Simulation summary

| Compound | Symmetry | Case | Method | Remark | Result |
|---|---|---|---|---|---|
| wurtzite GaN | P6$_3$mc, no. 186 | complex formed by Ge on the Ga site and Mn on the Ga site, charge state 0, total spin 5/2, approximate point group C1 | DD-PBE0 on HSE06 geometries | - | net spin on all the Ga atoms 0.11 electrons; net spin on all the Ge atoms 0.01 electrons; net spin on all the Mn atoms 4.53 electrons; net spin on all the N atoms 0.35 electrons |
| zinc-blende GaP | F-43m | O on P's site next to Zn on Ga's site, charge -1, spin 1/2, about Cs symmetry | PBEsol on HSE06 geometries | this charge is never the stable one | net spin on all the Ga atoms 0.53 electrons; net spin on all the O atoms 0.10 electrons; net spin on all the P atoms 0.34 electrons; net spin on all the Zn atoms 0.02 electrons |
| monoclinic Ga$_2$O$_3$ | - | complex formed by Mg on the Ga site and Si on the Ga site, charge state +1, total spin 1/2, Ga sites with CN = 4 (avg. Ga–O 1.84 Å) and CN = 6 (avg. 2.00 Å), point group ≈ C1 | hybrid DFT (HSE06) | - | net spin on all the Ga atoms -0.01 electrons; net spin on all the Mg atoms 0.00 electrons; net spin on all the O atoms 1.02 electrons; net spin on all the Si atoms 0.00 electrons |
| ZnGaInO$_4$ | P2/m, no. 10 | Mn on the Ga site, ordered Ga/Zn rows, net charge -1, S = 5/2 spin state, roughly Cs-symmetric | PBEsol on HSE06 geometries | - | net spin on all the Ga atoms 0.03 electrons; net spin on all the In atoms 0.02 electrons; net spin on all the Mn atoms 4.44 electrons; net spin on all the O atoms 0.46 electrons; net spin on all the Zn atoms 0.05 electrons |